Calculated properties

| formula | space group | method | mean distance between the gadolinium site and the 6 closest atoms [Å] |
|---|---|---|---|
| GdInGa2O6 | Cm | GGA-PBE | 2.326 |